First-principles data

We ran G0W0@ωB97X-D3(BJ)//ωB97X-D3(BJ) on gaseous GaFBr2 (name: dibromofluorogallium) (remark: not checked against measurements) and found that its binding energy of occupied level 2 (counted from the highest, with levels of like energy grouped) is 11.8 eV, its binding energy of occupied level 3 (counted from the highest, with levels of like energy grouped) is 12.0 eV, its binding energy of occupied level 4 (counted from the highest, with levels of like energy grouped) is 12.7 eV, its binding energy of occupied level 5 (counted from the highest, with levels of like energy grouped) is 14.3 eV, its binding energy of occupied level 6 (counted from the highest, with levels of like energy grouped) is 14.8 eV and its binding energy of occupied level 7 (counted from the highest, with levels of like energy grouped) is 14.9 eV. When a Ga atom (bonded to 5 O; 2.92 Å from the defect) at an O vacancy with one H 2.3 Å away (charge -1; as H on metal; the missing O was bonded to 1 In, 2 Ga and 1 Zn; the metals nearest to the vacant site are Ga at 1.6 Å, In at 1.7 Å, Ga at 2.5 Å, Zn at 2.6 Å and In at 3.7 Å) in amorphous indium gallium zinc oxide with an atomic ratio of In:Ga:Zn = 1:2:1 is calculated with r2SCAN (remark: not checked against measurements; a learned potential made the glass; metals trap two of the electrons, and in HSE06 such forms are almost never as stable as charge +1; without the cell's charged background, about 0.2 eV higher per unit of positive charge; with the core hole its sign may differ), the initial-state Ga 1s binding-energy shift (relative to its element's mean in the defect-free film) is -0.24 eV and the initial-state Ga 1s binding-energy shift (relative to the same atom without the defect) is -0.09 eV. When an In atom (bonded to 5 O; 3.53 Å from the defect) at an O vacancy holding two H (charge +2; as one H on metal and a hydroxyl; the missing O was bonded to 3 Ga; nearest metals Ga at 1.9 Å, Ga at 2.0 Å, Ga at 2.4 Å, In at 3.3 Å and Ga at 3.3 Å) in amorphous In-Ga oxide (In:Ga = 1:1) is calculated with r2SCAN (remark: such values missed their lab check, which had only other elements; a learned potential made the glass; the sign means little, as η is near 1), the quadrupole coupling C_Q of ¹¹⁵In is -235 MHz and the field-gradient asymmetry η is 0.99. We ran r2SCAN ΔSCF on HSE06 geometries on a Hf atom (bonded to 6 O at 1.94 to 2.45 Å and 1 S at 2.74 Å; bonded to the added S; 3.4 Å into the amorphous HfO2 from the interface) at an O vacancy with added S (charge +2; 2.6 Å into the amorphous HfO2 from the interface) in a stack of a-HfO2 on a-In2O3 (remark: atoms' shifts narrowly missed their lab check; one small model of the interface; includes a wider rearrangement of the stack; the frozen core made Hf's shifts 21% too large in test molecules) and found that its core-level Hf 4f binding-energy shift (relative to the same atom without the defect) is 0.01 eV. When hfac* + HCOOH* → Hhfac* + HCOO* on Rh(100) (Hhfac: hexafluoroacetylacetone (enol), hfac: hexafluoroacetylacetonate) is calculated with RPBE//rev-vdW-DF2 (remark: a lower minimum lies just before the saddle), the activation barrier from the separately adsorbed reactants is 0.13 eV. When the encounter complex in the gas-phase protolytic reaction of WBr5 with H2O2 yielding W(OOH)Br4 and HBr (spin multiplicity 2) is calculated with r2SCAN-D4//ωB97X-D3(BJ) (remark: not checked against measurements; strong spin-orbit coupling is left out), the enthalpy at 298 K relative to the separated reactants is -58.7 kJ/mol. When the reaction Hf(N(CH3)2)3(Cp)* + H* → Hf(N(CH3)2)3* + CpH* on Hf/N-terminated HfN(100) is calculated with harmonic transition-state theory on optB88-vdW//rev-vdW-DF2 (remark: the same calculation in rev-vdW-DF2 missed its lab check on barriers; the path may rise further; only an estimate, as no saddle converged), the log10 of the forward rate constant in s⁻¹ (200 °C, per site at unit coverages) is -18.4, the log10 of the forward rate constant in s⁻¹ (300 °C, per site at unit coverages) is -13.2, the log10 of the forward rate constant in s⁻¹ (400 °C, per site at unit coverages) is -9.5 and the log10 of the backward rate constant in s⁻¹ (300 °C, per site at unit coverages) is -17.3. We ran LAK with a full core hole on r2SCAN geometries on an O atom (neighbours Ga at 1.82 Å (which has 4 O), Ga at 1.84 Å (4 O), In at 2.52 Å (6 O)) in amorphous ternary oxide containing indium and gallium in a mole ratio of 1 to 2 (pristine structure from quench run 7, 1 eV line broadening, absolute energy scale set by the measured peak of ZnO) (remark: such values missed their lab check; a learned potential made the glass) and found that its onset of the O K-edge absorption (where the cross-section reaches 0.25 Mb) is 532.11 eV, its centroid of the O K-edge absorption (over 528 to 548 eV) is 538.11 eV, its peak energy of the O K-edge absorption (1st of 2 peaks) is 533.8 eV and its peak energy of the O K-edge absorption (2nd of 2 peaks) is 536.6 eV. When the wet-etch step cleaving the Si-H bond of SiH(CH3)2-H (cluster model of H-rich SiC or SiCO) with HF2⁻ in water (3 additional explicit water molecules, 1 M etchant, direct pathway without adduct formation) is calculated with r2SCAN-D4/SMD//B3LYP-D4 (remark: this method missed its lab check; the change with temperature is unreliable), the log10 of the Eyring rate per bond in s⁻¹ (80 °C, 1 mol/L of etchant) is 0.6. When the complex formed by carbon in an interstitial position and a substitutional germanium impurity in c-Si (total spin moment of 1 μB in the +1 charge state and 0 μB in the 0 charge state) is calculated with r2SCAN (remark: such energies were too low in their lab check), the vertical emission energy if radiative (electron capture at charge +1) is 0.56 eV, the vertical photoionization energy (electron release from charge 0) is 0.73 eV and the vertical photoionization energy (hole release from charge +1) is 0.21 eV. When the reaction SiH3N(CH3)2* → SiH2N(CH3)2* + H* on Ni-terminated δ-Ni2Si(100) (axes b < a < c) precovered with 13.4 Si per nm² (surface cell area 1.05 nm²) is calculated with harmonic transition-state theory on RPBE//rev-vdW-DF2 (remark: the surface itself rearranges; may be too fast, as any rise to the separated fragments isn't counted), the log10 of the reaction probability per collision from the gas (300 °C) is -11.5. When substitutional Zr at a top-layer Al site of the Al/Ru-terminated RuAl(110) surface is calculated with rev-vdW-DF2 (remark: this method missed its lab check on pure metals), the substitution energy (Zr taken from solid Zr, Al returned to solid Al) is -0.51 eV and the segregation energy (from the like site 4.2 Å deep, negative if this site is favored) is -0.41 eV. We ran LAK ΔSCF on r2SCAN geometries on an In atom (neighbours O at 2.04, 2.06, 2.10, 2.20 and 2.47 Å; nearest metal Zn at 3.18 Å) in amorphous In-Zn oxide (In:Zn = 1:2) (defect-free, quenched sample 4) (remark: not checked against measurements; a learned potential made the glass) and found that its core-level In 3d binding-energy shift (relative to its element's mean in the defect-free film) is 0.13 eV. We ran r2SCAN on the complex formed by hydrogen in an interstitial position and a carbon-for-arsenic substitution in B3 AlAs (charge 0, C3v symmetry, local vibrational mode: the 9th highest of 9, 2-fold degenerate, in a phonon gap) and found that its share of the mode's kinetic energy (on an Al 2.02 Å from the defect's C, the highest in share of 3 such) is 0.14, its share of the mode's kinetic energy (on an Al 2.02 Å from the defect's C, the 2nd highest in share of 3 such) is 0.14, its share of the mode's kinetic energy (on an Al 2.02 Å from the defect's C, the 3rd highest in share of 3 such) is 0.14, its share of the mode's kinetic energy (on the defect's C) is 0.10, its share of the mode's kinetic energy (on a nearby As, the highest in share of 6 such) is 0.05 and its share of the mode's kinetic energy (on a nearby As, the 2nd highest in share of 6 such) is 0.05. We ran HSE06 on phosphorus in an interstitial position in α-Bi2Se3 (remark: a lower state may be missing; spin-orbit coupling matters here, and is left out; a charge may not be stable; this method missed its lab check) and found that its transition level above valence band (+3/-1) is 0.75 eV and its transition level below conduction band (+3/-1) is 0.09 eV. We ran HSE06 on the complex formed by a calcium-for-aluminum substitution and a calcium-for-aluminum substitution in wurtzite AlN (charge -1, spin 1/2, about Cs symmetry, nucleus: Ca with 4 N at 2.18 to 2.24 Å, part of the defect, 2.21 Å from the atom with the most spin) (remark: the isotropic part lacks core polarization) and found that its principal ⁴³Ca hyperfine value (smallest in size) is -4.57 MHz, its principal ⁴³Ca hyperfine value (middle in size) is -4.76 MHz and its principal ⁴³Ca hyperfine value (largest in size) is -23.7 MHz. We ran r2SCAN on HSE06 geometries on B on N's site next to Mg on B's site in h-BN (P63/mmc) (at the measured lattice, charge 0, spin 1/2, about C1 symmetry, nucleus: N with 3 B at 1.44 to 1.45 Å, 3.15 Å from the atom with the most spin, mean of 2 alike) and found that its quadrupole coupling eQVzz/h of ¹⁴N is -0.06 MHz and its net spin on the atom (in its Voronoi cell) is 0.023 electrons. We ran RPBE//rev-vdW-DF2 on SiH3Cl* → SiH3* + Cl* over Si-terminated NiSi2(111) in the presence of 7.8 CO per nm² (surface cell area 1.15 nm²) (remark: the layer has a lower arrangement that the search missed; the surface itself rearranges; counts from the reactant's rearranged layer; the top may be too high, as its layer is in a higher form than the reactant's; the layer is metastable; it binds differently on the clean surface) and found that its energy of the transition state less that on the clean surface, both relative to the gas is 0.56 eV. We ran r2SCAN on interstitial oxygen near the interface between Si2N2O and Si(001) (interface 1, depth 4.4 Å (a-Si2N2O), coordinated by 2 Si at charge 0 and by 3 Si at charge -2, E_F = Si VBM, O2 reference molecules) (remark: one site in one model; includes a wider rearrangement of the stack; not checked against measurements) and found that its formation energy (charge 0) is -1.91 eV. We ran r2SCAN on a vacancy of O next to interstitial H in monoclinic HfO2 (P21/c) (on the O site with 3 Hf neighbours at a mean 2.08 Å, net spin 0 μB at charge +1 and 1 μB at charge 0) (remark: one charge is never the lowest (negative U); from an extrapolated curve; such barriers missed their lab check, and real ones can be far lower) and found that its classical capture barrier from the configuration-coordinate curves (electron capture at charge +1) is 0.11 eV and its Marcus capture barrier (electron capture at charge +1) is 0.13 eV. When NbAl3 (I4/mmm) (D022 structure, in compression along [100], other stresses relaxed) is calculated with r2SCAN (remark: past the first instability in r2SCAN), the transverse strain (perpendicular to the load and to [010], at 12% compressive strain) is 2.7 %, the transverse strain (perpendicular to the load and to [010], at 13% compressive strain) is 3.1 % and the transverse strain (perpendicular to the load and to [010], at 14% compressive strain) is 3.6 %. We ran r2SCAN+rVV10 on a gain peak (mostly the symmetric C-H stretch of CH2 bonded to C and Zn) in the infrared difference spectrum (after less before, reacting groups only, field normal to the surface, 20 cm-1 line width) of the step Hf-O-H* + ZnEt2 → Hf-O-ZnEt* + C2H6 (earlier: HfCl4 binds at O-H and loses Cl as HCl, then H2O replaces the grafted group's Cl with OH, releasing HCl (three times)) on hydroxylated α-cristobalite SiO2(101) (single silanols, 4.9 OH/nm²) (cell area 1.6 nm²) (remark: such values missed their lab check in r2SCAN+rVV10; the product may have lower forms) and found that its harmonic wavenumber is 3013 cm-1. When an O atom (bonded to 1 In and 2 Ga; 2.72 Å from the defect) at interstitial H (charge -1; as H on metal; nearest metals Ga at 1.5 Å, In at 2.2 Å, Ga at 2.7 Å, Ga at 3.1 Å and Ga at 3.2 Å) in amorphous ternary oxide containing indium and gallium in a mole ratio of 1 to 5 is calculated with LAK on r2SCAN geometries (remark: such values missed their lab check; a learned potential made the glass; usually not the lowest form at this charge), the quadrupole coupling C_Q of ¹⁷O is -5.02 MHz. We ran r2SCAN+rVV10 on a C atom (bonded to H, 2 C and Zr, and to W of the surface; one of 2 alike) of intact adsorbed ZrCp(NMe2)3 on bare W(110) (coverage 0.88 per nm²) (remark: partly dissociated, with a bond stretched by over 18%) and found that its bond length C-H is 1.10 Å, its shortest bond length C-C is 1.52 Å, its longest bond length C-C is 1.55 Å, its bond length C-Zr is 2.55 Å, its bond length C-W (to the surface) is 2.29 Å and its height above the adsorbate-free surface's top heavy atom is 2.2 Å. When the band of the C-H stretch of CH3 bonded to Ga and Mo (the higher in wavenumber of 2 such; one mode per cell) at the reacting site after the step GaMe3 → GaMe2* + Me* on clean Mo(110) surface (cell area 1.1 nm²) is calculated with rev-vdW-DF2 (remark: such values missed their lab check in r2SCAN+rVV10; the product may have lower forms), the harmonic wavenumber is 2949 cm-1. When the band of the symmetric Mo-O stretch of O bonded to Mo (one mode per cell) at the reacting site after the step O-H* + MoO2Cl2 → O-MoO2Cl* + HCl on a-InGaZnO4 with 6.9 surface OH sites per nm² (cell area 1.2 nm²) is calculated with rev-vdW-DF2 (remark: one small patch, and a learned potential made the glass; the product may have lower forms), the mean length of the stretching bonds is 1.708 Å. We ran HSE06-D3(BJ)//r2SCAN+rVV10 on a neutral Te atom on As's site in adsorbate-free InAs(110) (1.57 nm² surface cell) (remark: r2SCAN+rVV10 missed its lab check; its electronic state is in doubt; may include the trapping of the dopant's carrier) and found that its segregation energy from the sixth atomic layer to the top atomic layer (negative if favourable) is -0.87 eV, its segregation energy from the sixth atomic layer to the second atomic layer (negative if favourable) is -0.27 eV, its segregation energy from the sixth atomic layer to the third atomic layer (negative if favourable) is -0.15 eV and its segregation energy from the sixth atomic layer to the fourth atomic layer (negative if favourable) is 0.02 eV. When Si dangling bond back-bonded to three Si atoms, plus added SH, near the Al2O3/Si(001) interface (d = 0.9 Å into Si, interface 1: upper Si(001)/Al2O3) is calculated with HSE06 (remark: one site in one model; the site was built around H, so may be tight; a lower structure may be missing; the passivant also bonds to other atoms; not checked against measurements), the passivation reaction energy (negative if exothermic) exchanging atoms with orthorhombic S8 and H2 molecules (Fermi level at mid-gap of Si) is -0.35 eV and the passivation reaction energy (negative if exothermic) from H2S, releasing 1/2 H2 (Fermi level at mid-gap of Si) is 0.08 eV. When the etch step (*Ge)GeH2Cl + HCl(g) → *GeH + GeH2Cl2(g) (HCl breaking the last Ge-Ge back bond) on H-terminated Ge(111) (one H per surface Ge atom) (1.25 nm² surface cell) is calculated with r2SCAN+rVV10, the zero-point correction to the activation barrier (from the adsorbed state) is -0.05 eV, the zero-point correction to the transition-state energy (relative to the separated reactants) is -0.02 eV, the zero-point correction to the adsorption energy before reaction is 0.04 eV and the zero-point correction to the reaction energy (from the separated reactants to the separated products) is 0.05 eV. We ran r2SCAN on wurtzite-structure ZnS with 4.17% of its cation sites occupied by Ca (stress-free, Zn46Ca2S48 SQS supercell, one configuration, monodomain) (remark: not checked against measurements) and found that its elastic constant C11 is 119 GPa, its elastic constant C12 is 58 GPa, its elastic constant C13 is 48 GPa, its elastic constant C33 is 134 GPa and its elastic constant C44 is 27 GPa. When a polar o-phase (Pca21) Hf0.5Zr0.5O2 (001) layer between two grounded Si-terminated CoSi2 (001) contacts (8 cation planes thick, ordered alloy, fluorite-type CoSi2 strained to fit the film, abrupt single-domain model, polarization counted from cubic fluorite, with 1 O added for each outermost cation at its top interface, polarized away from the top interface) is calculated with RPBE on r2SCAN+rVV10 geometries (remark: the same calculation in HSE06 missed its lab check; the electrode is strained by up to 5.1%), the electron barrier (interface that the polarization points away from) is 1.26 eV, the electron barrier (interface that the polarization points toward) is 1.33 eV, the hole barrier (interface that the polarization points away from) is 2.87 eV and the hole barrier (interface that the polarization points toward) is 2.80 eV. When one H2O molecule in amorphous As2Se3 (at one cell's lowest site, centred 3.02 Å from the nearest atom of the undisturbed glass, closest contact H to Se 2.50 Å, at rest) is calculated with r2SCAN+rVV10 (remark: a learned potential made the glass), the harmonic wavenumber of the guest with the glass held still (highest mode) is 3730 cm-1, the harmonic wavenumber of the guest with the glass held still (2nd highest mode) is 3560 cm-1, the harmonic wavenumber of the guest with the glass held still (3rd highest mode) is 1590 cm-1, the harmonic wavenumber of the guest with the glass held still (4th highest mode) is 460 cm-1, the harmonic wavenumber of the guest with the glass held still (5th highest mode) is 370 cm-1 and the harmonic wavenumber of the guest with the glass held still (6th highest mode) is 290 cm-1.